reaction of Ru(acac)2* with H* to form Ru(acac)* and Hacac* on the Ru(10$\bar{1}$5) surface, Hacac: acetylacetone (enol), acac: acetylacetonate | harmonic transition-state theory on RPBE//rev-vdW-DF2 (remark: close to its periodic image, so may depend on the cell's size) | 200 °C forward rate constant per site at unit coverages, log10(k/s⁻¹) 1.0 | 300 °C forward rate constant per site at unit coverages, log10(k/s⁻¹) 3.3 | 400 °C forward rate constant per site at unit coverages, log10(k/s⁻¹) 4.9 | log10 of the backward rate constant in site⁻¹ s⁻¹ at 300 °C and unit coverages 3.9
step MoCl* + H* ⟶ HCl* + Mo* on the Mo(111) slab | harmonic transition-state theory on r2SCAN+rVV10//rev-vdW-DF2 (remark: the same calculation in rev-vdW-DF2 missed its lab check on barriers; freeing the products takes more than this barrier; the saddle is mainly another motion than the bond's breaking; a reactant or product has no intact minimum) | 200 °C forward rate constant per site at unit coverages, log10(k/s⁻¹) -16.1 | 300 °C forward rate constant per site at unit coverages, log10(k/s⁻¹) -10.8 | 400 °C forward rate constant per site at unit coverages, log10(k/s⁻¹) -7.0
CCHCHC(ads) → CHCHC(ads) + C(ads) on Ir(211) | harmonic transition-state theory on rev-vdW-DF2 (remark: this method missed its lab check on barriers; a much lower path may exist) | log10 k$_f$(200 °C) in s⁻¹ 1.0 | log10 k$_f$(300 °C) in s⁻¹ 3.1 | log10 k$_f$(400 °C) in s⁻¹ 4.6 | log10 of the backward rate constant in site⁻¹ s⁻¹ at 300 °C and unit coverages -0.3
Ti(NH)F$_3$* + H* -> Ti(NH)F$_2$* + HF* on N/Ti-terminated TiN (100) | harmonic transition-state theory on RPBE//rev-vdW-DF2 (remark: freeing the products takes more than this barrier; only an estimate, as no saddle converged; a reactant or product has no intact minimum) | 200 °C forward rate constant per site at unit coverages, log10(k/s⁻¹) -3.6 | 300 °C forward rate constant per site at unit coverages, log10(k/s⁻¹) -0.6 | 400 °C forward rate constant per site at unit coverages, log10(k/s⁻¹) 1.5
reaction AlH2(dmap)* → AlH2* + dmap* on Al/Ni-terminated NiAl(110), dmap: 1-dimethylamino-2-propoxide | harmonic transition-state theory on RPBE//rev-vdW-DF2 (remark: only an estimate, as no saddle converged) | log10 k$_f$(200 °C) in s⁻¹ -3.6 | log10 k$_f$(300 °C) in s⁻¹ -0.7 | log10 k$_f$(400 °C) in s⁻¹ 1.4 | log10 of the backward rate constant in site⁻¹ s⁻¹ at 300 °C and unit coverages 7.6 | log10 of the probability of reaction per surface impingement from the gas at 300 °C -11.4
the reaction H2* + F* → HF* + H* on Al-terminated Al3Ta(110) | harmonic transition-state theory on rev-vdW-DF2 (remark: this method missed its lab check on barriers) | 200 °C forward rate constant per site at unit coverages, log10(k/s⁻¹) -5.8 | 300 °C forward rate constant per site at unit coverages, log10(k/s⁻¹) -3.0 | 400 °C forward rate constant per site at unit coverages, log10(k/s⁻¹) -1.1 | log10 of the backward rate constant in site⁻¹ s⁻¹ at 300 °C and unit coverages 12.0
AlH(CH$_3$)* → Al(CH$_3$)* + H* on the Al-terminated RuAl(100) surface | harmonic transition-state theory on optB88-vdW//rev-vdW-DF2 (remark: the same calculation in rev-vdW-DF2 missed its lab check on barriers) | log10 k$_f$(200 °C) in s⁻¹ 3.6 | log10 k$_f$(300 °C) in s⁻¹ 5.2 | log10 k$_f$(400 °C) in s⁻¹ 6.3 | log10 of the backward rate constant in site⁻¹ s⁻¹ at 300 °C and unit coverages 11.0
H$_2$O* → OH* + H* on the Si-terminated CoSi$_2$(111) surface | harmonic transition-state theory on optB88-vdW//rev-vdW-DF2 (remark: the same calculation in rev-vdW-DF2 missed its lab check on barriers) | log10 k$_f$(200 °C) in s⁻¹ 9.7 | log10 k$_f$(300 °C) in s⁻¹ 10.1 | log10 k$_f$(400 °C) in s⁻¹ 10.4 | log10 of the backward rate constant in site⁻¹ s⁻¹ at 300 °C and unit coverages 2.9 | log10 of the probability of reaction per surface impingement from the gas at 300 °C -2.6
elementary step CCHCH$_2$CH(O)CHC* + O* → CCHCH(O)CH$_2$CC* + OH* on W(110) | harmonic transition-state theory on RPBE//rev-vdW-DF2 | 200 °C forward rate constant per site at unit coverages, log10(k/s⁻¹) -4.1 | 300 °C forward rate constant per site at unit coverages, log10(k/s⁻¹) -1.1 | 400 °C forward rate constant per site at unit coverages, log10(k/s⁻¹) 1.0 | log10 of the backward rate constant in site⁻¹ s⁻¹ at 300 °C and unit coverages 2.7
the reaction Mo((CH3)3CNH)(NH3)* → Mo(NH3)* + (CH3)3CNH* on Mo/N-terminated β-Mo2N(001) | harmonic transition-state theory on RPBE//rev-vdW-DF2 | log10 k$_f$(200 °C) in s⁻¹ 5.8 | log10 k$_f$(300 °C) in s⁻¹ 7.2 | log10 k$_f$(400 °C) in s⁻¹ 8.1 | log10 of the backward rate constant in site⁻¹ s⁻¹ at 300 °C and unit coverages 10.4
reaction NH$_3$* + F* → NH$_2$* + HF* on Si-terminated tetragonal MoSi$_2$(112) | harmonic transition-state theory on r2SCAN+rVV10//rev-vdW-DF2 (remark: the same calculation in rev-vdW-DF2 missed its lab check on barriers) | 200 °C forward rate constant per site at unit coverages, log10(k/s⁻¹) -0.9 | 300 °C forward rate constant per site at unit coverages, log10(k/s⁻¹) 1.7 | 400 °C forward rate constant per site at unit coverages, log10(k/s⁻¹) 3.2
the reaction NH2* + O* → NH* + OH* on Rh(211) | harmonic transition-state theory on optB88-vdW//rev-vdW-DF2 (remark: the same calculation in rev-vdW-DF2 missed its lab check on barriers) | 200 °C forward rate constant per site at unit coverages, log10(k/s⁻¹) 1.5 | 300 °C forward rate constant per site at unit coverages, log10(k/s⁻¹) 3.4 | 400 °C forward rate constant per site at unit coverages, log10(k/s⁻¹) 4.7 | log10 of the backward rate constant in site⁻¹ s⁻¹ at 300 °C and unit coverages 4.3
CNH* → CN* + H* on the Si-terminated Mo$_3$Si(110) surface | harmonic transition-state theory on r2SCAN+rVV10//rev-vdW-DF2 (remark: the same calculation in rev-vdW-DF2 missed its lab check on barriers) | log10 k$_f$(200 °C) in s⁻¹ 4.0 | log10 k$_f$(300 °C) in s⁻¹ 5.3 | log10 k$_f$(400 °C) in s⁻¹ 6.3 | log10 of the backward rate constant in site⁻¹ s⁻¹ at 300 °C and unit coverages 9.2
reaction Al(CH3CH(CH2)CH3)(N(CH3)2)* → Al(CH3CH(CH2)CH3)* + N(CH3)2* on Al-terminated γ-TiAl(110) | harmonic transition-state theory on rev-vdW-DF2 (remark: this method missed its lab check on barriers) | log10 k$_f$(200 °C) in s⁻¹ 5.4 | log10 k$_f$(300 °C) in s⁻¹ 6.8 | log10 k$_f$(400 °C) in s⁻¹ 7.8 | log10 of the backward rate constant in site⁻¹ s⁻¹ at 300 °C and unit coverages 8.5
Ir–ligand bond breaking in Ir(CH$_3$C(CH$_2$)CH$_3$)(CO)$_3$* to produce Ir(CO)$_3$* + CH$_3$C(CH$_2$)CH$_3$* on the Al/Ir-terminated IrAl(110) slab | harmonic transition-state theory on rev-vdW-DF2 (remark: this method missed its lab check on barriers; no saddle, and the path may rise further) | log10 k$_f$(200 °C) in s⁻¹ 11.4 | log10 k$_f$(300 °C) in s⁻¹ 11.7 | log10 k$_f$(400 °C) in s⁻¹ 11.9 | log10 of the backward rate constant in site⁻¹ s⁻¹ at 300 °C and unit coverages 7.2
the reaction CHCHCH* → CHCHC* + H* on Si-terminated C54-TiSi2(111) | harmonic transition-state theory on RPBE//rev-vdW-DF2 | log10 k$_f$(200 °C) in s⁻¹ -2.0 | log10 k$_f$(300 °C) in s⁻¹ 0.7 | log10 k$_f$(400 °C) in s⁻¹ 2.6 | log10 of the backward rate constant in site⁻¹ s⁻¹ at 300 °C and unit coverages 4.4
the reaction CO2* → CO* + O* on Ni-terminated δ-Ni2Si(100) (axes b < a < c) | harmonic transition-state theory on r2SCAN+rVV10//rev-vdW-DF2 (remark: the same calculation in rev-vdW-DF2 missed its lab check on barriers) | log10 k$_f$(200 °C) in s⁻¹ 6.6 | log10 k$_f$(300 °C) in s⁻¹ 7.7 | log10 k$_f$(400 °C) in s⁻¹ 8.5 | log10 of the backward rate constant in site⁻¹ s⁻¹ at 300 °C and unit coverages -1.5 | log10 of the probability of reaction per surface impingement from the gas at 300 °C -2.6
the reaction H2* → 2 H* on Ni(111) | harmonic transition-state theory on optB88-vdW//rev-vdW-DF2 (remark: the same calculation in rev-vdW-DF2 missed its lab check on barriers; it probably has a faster way to split) | log10 k$_f$(200 °C) in s⁻¹ 12.8 | log10 k$_f$(300 °C) in s⁻¹ 12.9 | log10 k$_f$(400 °C) in s⁻¹ 12.9 | log10 of the backward rate constant in site⁻¹ s⁻¹ at 300 °C and unit coverages 7.0 | log10 of the probability of reaction per surface impingement from the gas at 300 °C -0.2
Rh(CH$_2$CHCH)(CO)$_2$(ads) → Rh(CO)$_2$(ads) + CH$_2$CHCH(ads) on RhSi(011) with Si termination, MnP structure type, axes b < a < c | harmonic transition-state theory on r2SCAN+rVV10//rev-vdW-DF2 (remark: the same calculation in rev-vdW-DF2 missed its lab check on barriers) | log10 k$_f$(200 °C) in s⁻¹ 12.9 | log10 k$_f$(300 °C) in s⁻¹ 12.9 | log10 k$_f$(400 °C) in s⁻¹ 12.9 | log10 of the backward rate constant in site⁻¹ s⁻¹ at 300 °C and unit coverages 9.0
hydrogen transfer from adsorbed Ta(NH$_3$)Br$_5$ to the N-terminated ε-TaN(10$\bar{1}$1) surface to form adsorbed Ta(NH$_2$)Br$_5$ | harmonic transition-state theory on RPBE//rev-vdW-DF2 | log10 k$_f$(200 °C) in s⁻¹ 13.0 | log10 k$_f$(300 °C) in s⁻¹ 13.1 | log10 k$_f$(400 °C) in s⁻¹ 13.1 | log10 of the backward rate constant in site⁻¹ s⁻¹ at 300 °C and unit coverages 0.6
surface reaction H$_2$O$_2$_ads → OOH_ads + H_ads on single-crystal Cu(111) | harmonic transition-state theory on RPBE//rev-vdW-DF2 (remark: a lower path, on which other bonds change too, may exist) | log10 k$_f$(200 °C) in s⁻¹ 2.1 | log10 k$_f$(300 °C) in s⁻¹ 3.8 | log10 k$_f$(400 °C) in s⁻¹ 5.0 | log10 of the backward rate constant in site⁻¹ s⁻¹ at 300 °C and unit coverages 6.4 | log10 of the probability of reaction per surface impingement from the gas at 300 °C -12.2
NH$_3$* + F* -> NH$_2$* + HF* on Ni/Si-terminated NiSi (111) | harmonic transition-state theory on rev-vdW-DF2 (remark: this method missed its lab check on barriers) | 200 °C forward rate constant per site at unit coverages, log10(k/s⁻¹) -2.3 | 300 °C forward rate constant per site at unit coverages, log10(k/s⁻¹) 0.2 | 400 °C forward rate constant per site at unit coverages, log10(k/s⁻¹) 2.0
Al(CH$_3$)Cl* → Al(CH$_3$)* + Cl* on the Al-terminated θ-CuAl$_2$(001) surface | harmonic transition-state theory on r2SCAN+rVV10//rev-vdW-DF2 (remark: the same calculation in rev-vdW-DF2 missed its lab check on barriers) | log10 k$_f$(200 °C) in s⁻¹ 7.4 | log10 k$_f$(300 °C) in s⁻¹ 8.4 | log10 k$_f$(400 °C) in s⁻¹ 9.1 | log10 of the backward rate constant in site⁻¹ s⁻¹ at 300 °C and unit coverages 9.4
surface dissociation step CH$_3$NH* + * → CH$_2$NH* + H* on Al/Sc-terminated Al$_3$Sc(111) | harmonic transition-state theory on r2SCAN+rVV10//rev-vdW-DF2 (remark: the same calculation in rev-vdW-DF2 missed its lab check on barriers) | log10 k$_f$(200 °C) in s⁻¹ 3.7 | log10 k$_f$(300 °C) in s⁻¹ 5.2 | log10 k$_f$(400 °C) in s⁻¹ 6.3 | log10 of the backward rate constant in site⁻¹ s⁻¹ at 300 °C and unit coverages 2.9